Simulation summary

Formula & Case & Method & Mean separation of the defect's hydrogen atom from 3 neighbouring aluminum atoms [Å] \\
\hline
AlN & Ga_{Al}–H_{i} complex, defect charge -1, Cs point symmetry & HSE06 at r²SCAN's lattice & 1.757 \\